Formula & Space group & System & Functional & Result \\
\hline
Nb2W2Se5Te3 & P3m1 & +1% biaxial strain in the (0001) plane & rSCAN & density of states within about 0.4 eV of the Fermi level 0.398 states/eV per atom \\
ordered Zr0.25Ti0.75Si & Cc, No. 9 & +1.5% biaxial strain parallel to (001) & DFT (PBEsol) & density of states within about 0.4 eV of the Fermi level 0.430 states/eV per atom \\
AuCuMn2Sb2 & Cm, No. 8 & ε_[001] = -0.5%, uniaxial & DFT (PBE) & density of states within about 0.4 eV of the Fermi level 0.352 states/eV per atom; largest spin moment on one atom 4.059 μB; energy relative to the unstrained cell 0.099 meV/atom; uniaxial stress, positive in tension -0.269 GPa \\
TaSn3Se5Te3 & Pm, No. 6 & - & PBE+D3(BJ) & density of states within about 0.4 eV of the Fermi level 0.445 states/eV per atom \\